formula & symmetry & method & density [g/cm³] & mean distance to the nearest neighbour [Å] & lattice constant a [Å] & lattice constant b [Å] & lattice constant c [Å] & β of the conventional cell [°] \\
\hline
magnesium cadmium mercury sulfide MgCdHgS$_{3}$ & Cm, monoclinic & r2SCAN & 4.873 & 2.484 & 13.63 & 4.128 & 5.800 & 115.2 \\